DFT results

Crystal	Symmetry	Functional	Theoretical band gap [eV]	experiment
NiP₂ (nickel diphosphide)	I4/mmm, #139	r2SCAN	0.11	NiP2 (C2/c): optical gap = 0.73 eV (300 K, direct)